InSe$_{3}$Y (space group No. 62) was studied in r²SCAN+D3(BJ)-ATM, where its lowest zone-center optical phonon frequency (negative if imaginary) equals -41.33 cm^-1, its ⟨ε$_{∞}$⟩ equals 9.111 and its zero-frequency electronic refractive index (directional average) equals 3.018.
GeSn3O8 (space group C2/m) was studied in PET-OMAD-S (machine-learned potential), where its bulk elastic modulus equals 192 GPa.
Within MACE-MPA-0 (machine-learned potential), Hg$_{2}$Mn$_{2}$S$_{3}$Te (space group No. 6) is found to have a lowest zone-center optical phonon frequency (negative if imaginary) of -32.00 cm^-1.
Within LAK, PbGe2SSe2 (space group P-3m1) (remark: doubtful: it includes the strain energy of another functional's geometry) is found to have a ΔE$_{f}$ of -0.2 eV per atom.
Ba$_{2}$Sb (space group No. 139) was studied in DFT-r2SCAN, where its lattice parameter a equals 5.245 Å, its lattice parameter c equals 19.02 Å, its ρ equals 5.032 g cm⁻³, its mean nearest-neighbour distance equals 3.577 Å, its minimum first-shell distance around Ba equals 3.538 Å and its first-shell Ba bond distance (max.) equals 3.812 Å. Measurements on it find a = 5.22, c = 18.46 Å (La2Sb type, X-ray diffraction) and a density of 5.23 g/cm³ (La2Sb type, X-ray diffraction).
CaAgSeCl (space group R-3m) (+3% biaxial strain in the (0001) plane) was studied in HSE06+D3, where its calculated E$_{g}$ (direct) equals 2.602 eV, its total energy per atom referenced to zero strain equals 9.214 meV per atom and its average in-plane normal stress (+ tensile, − compressive) equals 1.816 GPa.
Ca$_{5}$N$_{8}$Ru$_{2}$Sr$_{3}$ (space group No. 1) was studied in DFT-HSE06, where its calculated electronic band gap equals 1.0 eV.
Within DFT-PBEsol, K3RbAu2P2 (space group Pm) is found to have a conduction-band effective mass of 0.29 mₑ.
Within PET-OMAD-S (machine-learned potential), BePbSb$_{2}$ (space group No. 122) (+2% biaxial strain in the (100) plane) is found to have a V/N of 29 A^3/atom.
Within DFT-r2SCAN, AsAuO$_{2}$ (space group No. 11) (remark: doubtful: this method may have relaxed the cell to another structure than the given one; without LO-TO splitting) is found to have a highest-frequency Γ mode without LO–TO splitting of 741 cm^-1.
Pb2CdSnTe4 (space group R3m) was studied in OFR2, where its V/N equals 31 A^3/atom.
Within DSH, In2Sb2S3Se3 (space group R3m) (-2% biaxial strain in the (0001) plane) is found to have a calculated E$_{g}$ (direct) of 1.484 eV.